Simulation summary

Task: estimate the HSE12s result for monoclinic ZnAuAg3 (space group Cm) (remark: doubtful: it includes the strain energy of another functional's geometry).
Answer: ΔH_mix relative to Au2Ag3 (C2/m) and Zn2Ag3 (C2/m) -26.78 meV/atom